Simulation summary

Compound  Symmetry  Functional  Result
half-Heusler MgPdSb  F-43m  r²SCAN  300 K resistivity of 8-nm-wide square nanowires calculated with the r²SCAN functional 21.7 μΩ-cm
B2 CdYb  -  r²SCAN  300 K resistivity of 8-nm-wide square nanowires calculated with the r²SCAN functional 21.9 μΩ-cm
magnesium niobium boride MgNb₂B₆  P6/mmm  r²SCAN  300 K resistivity of 8-nm-wide square nanowires calculated with the r²SCAN functional 23.9 μΩ-cm
Li2Al3Sn  P4/mmm  r²SCAN  300 K resistivity of 8-nm-wide square nanowires calculated with the r²SCAN functional 10.7 μΩ-cm
Zr5Si3O  P63/mcm  r²SCAN  300 K resistivity of 8-nm-wide square nanowires calculated with the r²SCAN functional 39.3 μΩ-cm
niobium nitride Nb₂N₃  P4̄m2  r²SCAN  300 K resistivity of 8-nm-wide square nanowires calculated with the r²SCAN functional 62.3 μΩ-cm
lanthanum palladium hydride LaPdH₃  Pm3̄m  r²SCAN  300 K resistivity of 8-nm-wide square nanowires calculated with the r²SCAN functional 87.4 μΩ-cm
γ-zirconium monohydride  -  r²SCAN  300 K resistivity of 8-nm-wide square nanowires calculated with the r²SCAN functional 21.1 μΩ-cm
Ca2Pd2Au  Immm  r²SCAN  300 K resistivity of 8-nm-wide square nanowires calculated with the r²SCAN functional 20.4 μΩ-cm
intermetallic RbIrSn₂  Cmcm  r²SCAN  300 K resistivity of 8-nm-wide square nanowires calculated with the r²SCAN functional 41.0 μΩ-cm
purple plague (AuAl2)  Fm-3m  r²SCAN  300 K resistivity of 8-nm-wide square nanowires calculated with the r²SCAN functional 16.3 μΩ-cm
Y2ON  R-3m  r²SCAN  300 K resistivity of 8-nm-wide square nanowires calculated with the r²SCAN functional 29.5 μΩ-cm
lithium platinum boride Li₂Pt₂B  Pbam  r²SCAN  300 K resistivity of 8-nm-wide square nanowires calculated with the r²SCAN functional 37.2 μΩ-cm
magnesium rhodium thallium germanide Mg₂Rh₄TlGe  P4/mmm  r²SCAN  300 K resistivity of 8-nm-wide square nanowires calculated with the r²SCAN functional 30.3 μΩ-cm
intermetallic Sc₂RuAg₂  I4/mmm  r²SCAN  300 K resistivity of 8-nm-wide square nanowires calculated with the r²SCAN functional 17.8 μΩ-cm
sodium iridium germanide Na₄IrGe  I422  r²SCAN  300 K resistivity of 8-nm-wide square nanowires calculated with the r²SCAN functional 13.4 μΩ-cm
B2 rhodium aluminide  Pm3̄m  r²SCAN  300 K resistivity of 8-nm-wide square nanowires calculated with the r²SCAN functional 35.8 μΩ-cm; κ_e at 300 K 173 W/(m K)
YZnGa  P63mc  r²SCAN  300 K resistivity of 8-nm-wide square nanowires calculated with the r²SCAN functional 48.1 μΩ-cm
SrNiGe3  I4mm  r²SCAN  300 K resistivity of 8-nm-wide square nanowires calculated with the r²SCAN functional 33.4 μΩ-cm
intermetallic MgCu₄In  F4̄3m  r²SCAN  300 K resistivity of 8-nm-wide square nanowires calculated with the r²SCAN functional 20.5 μΩ-cm
Li2PtAu  I4/mmm  r²SCAN  300 K resistivity of 8-nm-wide square nanowires calculated with the r²SCAN functional 12.3 μΩ-cm
LiNiSn  P63/mmc  r²SCAN  300 K resistivity of 8-nm-wide square nanowires calculated with the r²SCAN functional 20.9 μΩ-cm
intermetallic Sc₂TcAg₂  I4/mmm  r²SCAN  300 K resistivity of 8-nm-wide square nanowires calculated with the r²SCAN functional 15.4 μΩ-cm
intermetallic Os₂TiAl  Fm3̄m  r²SCAN  300 K resistivity of 8-nm-wide square nanowires calculated with the r²SCAN functional 27.9 μΩ-cm